DFT results

Rh3Zn [Imm2], -1.5% biaxial strain in the (100) plane / PET-MAD-S 1.6 (machine-learned potential) / strain energy Es: 7.565 meV per atom / average in-plane normal stress (+ tensile, − compressive): -6.056 GPa
indium titanium fluoride (In2TiF6) [#164], +0.8% uniaxial strain along [1-100] / r2SCAN meta-GGA / strain energy Es: -0.042 meV per atom / uniaxial tensile stress (negative in compression): -0.087 GPa